Compound & Symmetry & System & Theory & Remark & Result \\
\hline
SiGe & P3m1, No. 156 & neutral $\mathrm{Cu_{i}}$, 32-atom supercell, Ge-rich conditions & rVV10 & doubtful: it includes the strain energy of another functional's geometry & energy of formation 2.04 eV \\
Rh2P & Fm-3m & - & DFT-PBEsol & - & electronic DOS in a window of about ±0.2 eV centered on the Fermi energy 0.306 states/eV per atom; average v$_F$ 8.845 10⁵ m/s \\
(010)-oriented Li$_4$GeSiS$_6$ surface & Cm, No. 8 & 5.9 Å thick film & DFT-PBEsol & - & ionization potential 5.75 eV \\
(010)-oriented ZnCd$_2$STe$_2$ surface & Imm2, No. 44 & 8.6 Å thick film & DFT (LDA) & - & average nearest-neighbor distance 2.539 Å; slab thickness d between the centres of the outermost atoms 7.193 Å; smallest interatomic separation 2.343 Å \\